Simulation summary

We ran RPBE on rescaled rev-vdW-DF2 geometries on Zn in place of one Pt atom 1.0 Å below the Si-terminated PtSi(011) surface (axes b < a < c, Zn relaxes off the site) (remark: the same calculation in rev-vdW-DF2 missed its lab check on pure metals) and found that its substitutional formation energy E_form (Zn supplied by solid zinc, Pt removed to solid platinum) is 1.49 eV and its impurity segregation energy, E(this site) − E(same site type 4.0 Å deep) is -0.60 eV. When substitutional Ni at a site 3.1 Å below the W(100) surface is calculated with RPBE on rescaled rev-vdW-DF2 geometries (remark: the same calculation in rev-vdW-DF2 missed its lab check on pure metals), the E_sub (Ni replacing W, vs. solid W and FM solid Ni) is 1.21 eV and the impurity segregation energy, E(this site) − E(same site type 4.6 Å deep) is 0.08 eV. When Pt in place of one Si atom 2.1 Å below the Ru/Si-terminated CsCl-type RuSi(110) surface is calculated with rev-vdW-DF2 (remark: this method missed its lab check on pure metals), the substitutional formation energy E_form (Pt supplied by solid platinum, Si removed to solid silicon) is 2.24 eV and the impurity segregation energy, E(this site) − E(same site type 4.2 Å deep) is -0.27 eV. We ran BEEF-vdW on rescaled rev-vdW-DF2 geometries on substitutional I at a site 2.1 Å below the Ru(0001) surface (remark: the same calculation in rev-vdW-DF2 missed its lab check on pure metals) and found that its substitution energy of I for Ru (I referenced to gas-phase HI minus ½ H2, Ru to solid Ru) is 3.70 eV and its impurity segregation energy, E(this site) − E(same site type 4.2 Å deep) is 0.05 eV. When Al_Si in NbSi2(10-12) (Si termination, depth 0.4 Å) is calculated with r2SCAN+rVV10 on rescaled rev-vdW-DF2 geometries (remark: the same calculation in rev-vdW-DF2 missed its lab check on pure metals), the substitutional formation energy E_form (Al supplied by solid aluminum, Si removed to solid silicon) is 0.38 eV and the impurity segregation energy, E(this site) − E(same site type 4.1 Å deep) is 0.05 eV. We ran RPBE on rescaled rev-vdW-DF2 geometries on Ni in place of one Rh atom 1.2 Å below the Rh(110) surface (remark: the same calculation in rev-vdW-DF2 missed its lab check on pure metals) and found that its E_sub (Ni replacing Rh, vs. solid Rh and FM solid Ni) is 0.14 eV and its impurity segregation energy, E(this site) − E(same site type 5.2 Å deep) is 0.02 eV. When substitutional Cl at the Al site 4.3 Å below the Al/Rh-terminated RhAl(110) surface is calculated with RPBE on rescaled rev-vdW-DF2 geometries (remark: the same calculation in rev-vdW-DF2 missed its lab check on pure metals), the substitution energy of Cl for Al (Cl referenced to gas-phase HCl minus ½ H2, Al to solid Al) is 6.39 eV. We ran r2SCAN+rVV10 on rescaled rev-vdW-DF2 geometries on substitutional P at the Si site 5.1 Å below the Si/Ti-terminated Ti5Si3(0001) surface (remark: the same calculation in rev-vdW-DF2 missed its lab check on pure metals; the slab may have a lower magnetic state) and found that its energy change on replacing one silicon atom with phosphorus drawn from gaseous PH3 less 3/2 H2, the removed atom going to solid silicon is -1.23 eV. We ran RPBE on rescaled rev-vdW-DF2 geometries on Mo_Si in CoSi2(111) (Si termination, depth 6.1 Å) (remark: the same calculation in rev-vdW-DF2 missed its lab check on pure metals; the thin clean slab is slightly more stable with its upper planes slid) and found that its substitutional formation energy E_form (Mo supplied by solid molybdenum, Si removed to solid silicon) is 0.49 eV. When O in place of one Sc atom 0.2 Å below the Al/Sc-terminated Al3Sc(111) surface (O relaxes off the site) is calculated with RPBE on rescaled rev-vdW-DF2 geometries (remark: the same calculation in rev-vdW-DF2 missed its lab check on pure metals; metastable, as a structure with a displaced host atom lies lower), the O-for-Sc substitutional energy with μ(O) = E(H2O, gas) − E(H2, gas) and μ(Sc) = E(solid Sc) per atom is 0.91 eV and the impurity segregation energy, E(this site) − E(same site type 4.9 Å deep) is -1.14 eV. We ran rev-vdW-DF2 on the ScSi(010) slab with one As atom substituted at the Si site 0.4 Å below its Sc-terminated surface (axes c < a < b) (remark: this method missed its lab check on pure metals) and found that its energy change on replacing one silicon atom with arsenic drawn from gaseous AsH3 less 3/2 H2, the removed atom going to solid silicon is -1.28 eV and its impurity segregation energy, E(this site) − E(same site type 5.4 Å deep) is -0.14 eV. When substitutional Ni at a site 3.7 Å below the Cu(110) surface is calculated with BEEF-vdW on rescaled rev-vdW-DF2 geometries (remark: the same calculation in rev-vdW-DF2 missed its lab check on pure metals), the E_sub (Ni replacing Cu, vs. solid Cu and FM solid Ni) is -0.04 eV. We ran rev-vdW-DF2 on the Al3Ti(110) slab with one S atom substituted at the Ti site 4.0 Å below its Al-terminated surface (relaxed S position: off-site) (remark: this method missed its lab check on pure metals) and found that its S-for-Ti substitutional energy with μ(S) = E(H2S, gas) − E(H2, gas) and μ(Ti) = E(solid Ti) per atom is 1.23 eV. We ran r2SCAN+rVV10 on rescaled rev-vdW-DF2 geometries on platinum replacing one aluminum atom in the outermost layer of the (110) surface of NiAl terminated by aluminum and nickel (remark: the same calculation in rev-vdW-DF2 missed its lab check on pure metals) and found that its substitutional formation energy E_form (Pt supplied by solid platinum, Al removed to solid aluminum) is 0.92 eV and its impurity segregation energy, E(this site) − E(same site type 4.2 Å deep) is 0.15 eV. When a single F-for-Si substitution 0.3 Å under the mixed Ni–Si termination of NiSi(111) (fluorine atom shifts off its nominal site on relaxing, crystal axes b < a < c) is calculated with RPBE on rescaled rev-vdW-DF2 geometries (remark: the same calculation in rev-vdW-DF2 missed its lab check on pure metals; metastable, as the impurity lies lower away from the site), the substitution energy of F for Si (F referenced to gas-phase HF minus ½ H2, Si to solid Si) is 1.00 eV and the impurity segregation energy, E(this site) − E(same site type 4.9 Å deep) is -1.94 eV. When Ta in place of one Mo atom in the top plane of the stepped Mo(321) surface is calculated with rev-vdW-DF2 (remark: this method missed its lab check on pure metals), the substitutional formation energy E_form (Ta supplied by solid tantalum, Mo removed to solid molybdenum) is -0.31 eV and the impurity segregation energy, E(this site) − E(same site type 4.0 Å deep) is 0.18 eV. We ran RPBE on rescaled rev-vdW-DF2 geometries on the IrSi(011) slab with one O atom substituted at the Ir site 3.5 Å below its Si-terminated surface (oxygen atom shifts off its nominal site on relaxing, crystal axes b < a < c) (remark: the same calculation in rev-vdW-DF2 missed its lab check on pure metals) and found that its O-for-Ir substitutional energy with μ(O) = E(H2O, gas) − E(H2, gas) and μ(Ir) = E(solid Ir) per atom is 2.30 eV. When Sn_Al in Al3Ta(110) (Al termination, depth 4.0 Å) is calculated with rev-vdW-DF2 (remark: this method missed its lab check on pure metals), the substitutional energy of Sn at the Al site (reference states: crystalline α-Sn and Al) is 1.34 eV. We ran r2SCAN+rVV10 on rescaled rev-vdW-DF2 geometries on W in place of one Si atom in the top plane of the Si-terminated C54-TiSi2(111) surface (axes a < b < c) (remark: the same calculation in rev-vdW-DF2 missed its lab check on pure metals; the clean surface is partly reconstructed) and found that its substitutional formation energy E_form (W supplied by solid tungsten, Si removed to solid silicon) is 2.76 eV and its impurity segregation energy, E(this site) − E(same site type 4.4 Å deep) is 0.74 eV. When the (112) slab of tetragonal MoSi2 with one P atom substituted at the Mo site 3.1 Å below its Si-terminated surface is calculated with RPBE on rescaled rev-vdW-DF2 geometries (remark: the same calculation in rev-vdW-DF2 missed its lab check on pure metals; metastable, as a structure with a displaced host atom lies lower), the energy change on replacing one molybdenum atom with phosphorus drawn from gaseous PH3 less 3/2 H2, the removed atom going to solid molybdenum is 3.90 eV and the impurity segregation energy, E(this site) − E(same site type 5.0 Å deep) is -0.73 eV. When N in place of one Si atom 0.5 Å below the Si-terminated tetragonal WSi2(112) surface (N relaxes off the site) is calculated with RPBE on rescaled rev-vdW-DF2 geometries (remark: the same calculation in rev-vdW-DF2 missed its lab check on pure metals), the energy change on replacing one silicon atom with nitrogen drawn from gaseous NH3 less 3/2 H2, the removed atom going to solid silicon is 2.12 eV and the impurity segregation energy, E(this site) − E(same site type 4.4 Å deep) is -2.28 eV. When W on Ta's site in amorphous Ta75Si25 (mean over sites) is calculated with RPBE on r2SCAN geometries (remark: not checked against measurements; a learned potential made the glass), the substitutional formation energy referenced to bulk W and bulk Ta is 0.10 eV. When Ni in place of one Si atom 1.9 Å below the Si-terminated TaSi2(10-12) surface is calculated with RPBE on rescaled rev-vdW-DF2 geometries (remark: the same calculation in rev-vdW-DF2 missed its lab check on pure metals), the E_sub (Ni replacing Si, vs. solid Si and FM solid Ni) is 0.81 eV and the impurity segregation energy, E(this site) − E(same site type 4.2 Å deep) is -0.15 eV. When a single Al-for-Si substitution in the terminating Si plane of ZrSi2(021) (axes c < a < b) is calculated with rev-vdW-DF2 (remark: this method missed its lab check on pure metals), the substitutional formation energy E_form (Al supplied by solid aluminum, Si removed to solid silicon) is 0.47 eV and the impurity segregation energy, E(this site) − E(same site type 5.6 Å deep) is -0.07 eV. When the Mo3Si(110) slab with one O atom substituted at the Mo site 0.6 Å below its Si-terminated surface (relaxed O position: off-site) is calculated with RPBE on rescaled rev-vdW-DF2 geometries (remark: the same calculation in rev-vdW-DF2 missed its lab check on pure metals; metastable, as the impurity lies lower away from the site), the O-for-Mo substitutional energy with μ(O) = E(H2O, gas) − E(H2, gas) and μ(Mo) = E(solid Mo) per atom is 2.29 eV and the impurity segregation energy, E(this site) − E(same site type 4.1 Å deep) is -0.90 eV. We ran r2SCAN+rVV10 on rescaled rev-vdW-DF2 geometries on the δ-Ni2Si(100) slab in which one Ni atom 0.7 Å below the Ni-terminated surface is replaced by Mg (magnesium atom shifts off its nominal site on relaxing, crystal axes b < a < c) (remark: the same calculation in rev-vdW-DF2 missed its lab check on pure metals; the clean slab may be magnetic) and found that its Mg-for-Ni substitutional energy E_subst (reference states: pure solid Mg, pure ferromagnetic solid Ni) is 0.18 eV. When Nb in place of one Al atom 5.8 Å below the Al-terminated RuAl(100) surface is calculated with rev-vdW-DF2 (remark: this method missed its lab check on pure metals), the substitutional formation energy E_form (Nb supplied by solid niobium, Al removed to solid aluminum) is -0.18 eV. We ran BEEF-vdW on rescaled rev-vdW-DF2 geometries on B in place of one Ti atom 0.2 Å below the TiN(100) surface (relaxed B position: off-site) (remark: the same calculation in rev-vdW-DF2 missed its lab check on pure metals; run without spin, though it may be magnetic) and found that its energy change on replacing one titanium atom with boron drawn from gaseous BH3 less 3/2 H2, the removed atom going to solid titanium is 2.69 eV. When Ti in place of one N atom in the top plane of the N-terminated ε-TaN(10-11) surface (relaxed Ti position: off-site) is calculated with r2SCAN+rVV10 on rescaled rev-vdW-DF2 geometries (remark: the same calculation in rev-vdW-DF2 missed its lab check on pure metals; magnetic, but relaxed without spin), the substitution energy (Ti taken from solid Ti, N returned to gaseous NH3 minus 3/2 H2) is 2.82 eV. We ran BEEF-vdW on rescaled rev-vdW-DF2 geometries on substitutional N at a site 2.2 Å below the Ti(0001) surface (relaxed N position: off-site) (remark: the same calculation in rev-vdW-DF2 missed its lab check on pure metals; magnetic, but relaxed without spin; metastable, as a structure with a displaced host atom lies over 1 eV lower) and found that its energy change on replacing one titanium atom with nitrogen drawn from gaseous NH3 less 3/2 H2, the removed atom going to solid titanium is -0.27 eV and its impurity segregation energy, E(this site) − E(same site type 4.5 Å deep) is -0.04 eV. We ran r²SCAN on Cu_Ta in a-TaC (unweighted average over sites) (remark: not checked against measurements; a learned potential made the glass) and found that its substitutional formation energy referenced to bulk Cu and bulk Ta is 2.73 eV. We ran rev-vdW-DF2 on In_Al in γ-TiAl(110) (Al termination, depth 2.7 Å) (4-atom cell indexing) (remark: this method missed its lab check on pure metals) and found that its energy change on replacing one aluminum atom with indium drawn from gaseous InH3 less 3/2 H2, the removed atom going to solid aluminum is -1.53 eV and its impurity segregation energy, E(this site) − E(same site type 5.5 Å deep) is -0.02 eV.